Computed values

1. GeTaCSn (P3m1): PET-OMAD-S (machine-learned potential) formation energy from the elements 0.64 eV atom⁻¹